Calculated properties

According to rev-vdW-DF2, TaW3S8 in Pmm2 has a density of states N(E) averaged over approximately EF ± 0.4 eV of 0.270 states/eV per atom.
According to PBE+D3(BJ), the (11-20) face of ordered AlP0.6As0.4 in R3m (4.0 Å thick film) (remark: doubtful: it includes the strain energy of another functional's geometry) has a γ_surf of 0.9 J/m2.